Simulation summary

hexagonal samarium(III) oxide [P-3m1] by r²SCAN -> rms displacement of Sm along c at 298 K 0.069 angstrom, rms displacement of Sm perpendicular to c at 298 K 0.071 angstrom, rms displacement of O along c at 298 K 0.089 angstrom, rms displacement of O perpendicular to c at 298 K 0.088 angstrom
AlAsGaP [R3m] by r²SCAN -> rms displacement of P along c at 298 K 0.080 angstrom, rms displacement of P perpendicular to c at 298 K 0.081 angstrom
LiH2C5O4 [P-1] by r²SCAN -> root-mean-square displacement of lithium atoms along a at 298 K 0.133 angstrom, rms displacement of Li along the b axis at 298 K 0.136 angstrom, rms displacement of Li along c at 298 K 0.169 angstrom, root-mean-square displacement of hydrogen atoms along a at 298 K 0.187 angstrom, rms displacement of H along the b axis at 298 K 0.158 angstrom, rms displacement of H along c at 298 K 0.215 angstrom
Rb4MgF6 [R-3c] by r²SCAN -> rms displacement of Rb along c at 298 K 0.134 angstrom, rms displacement of Rb perpendicular to c at 298 K 0.140 angstrom, rms displacement of Mg along c at 298 K 0.096 angstrom, rms displacement of Mg perpendicular to c at 298 K 0.105 angstrom, rms displacement of F along c at 298 K 0.123 angstrom, rms displacement of F perpendicular to c at 298 K 0.129 angstrom
orthorhombic O4Pr2SiTe by r²SCAN -> root-mean-square displacement of praseodymium atoms along a at 298 K 0.069 angstrom, rms displacement of Pr along the b axis at 298 K 0.076 angstrom, rms displacement of Pr along c at 298 K 0.081 angstrom, root-mean-square displacement of silicon atoms along a at 298 K 0.061 angstrom, rms displacement of Si along the b axis at 298 K 0.068 angstrom, rms displacement of Si along c at 298 K 0.064 angstrom
Ba6S5Se [C2/m] by r2SCAN+rVV10 -> root-mean-square displacement of sulfur atoms along a at 298 K 0.107 angstrom, rms displacement of S along the b axis at 298 K 0.107 angstrom, rms displacement of S along c at 298 K 0.107 angstrom
Ba3CrNb2O9 [P-3m1] by r2SCAN+U -> rms displacement of Ba along c at 298 K 0.072 angstrom, rms displacement of Ba perpendicular to c at 298 K 0.072 angstrom, rms displacement of Cr along c at 298 K 0.056 angstrom, rms displacement of Cr perpendicular to c at 298 K 0.055 angstrom, rms displacement of Nb along c at 298 K 0.052 angstrom, rms displacement of Nb perpendicular to c at 298 K 0.053 angstrom
AlCV3 [Cmcm] by r²SCAN -> root-mean-square displacement of vanadium atoms along a at 298 K 0.059 angstrom, rms displacement of V along the b axis at 298 K 0.065 angstrom, rms displacement of V along c at 298 K 0.065 angstrom, root-mean-square displacement of aluminum atoms along a at 298 K 0.075 angstrom, rms displacement of Al along the b axis at 298 K 0.068 angstrom, rms displacement of Al along c at 298 K 0.065 angstrom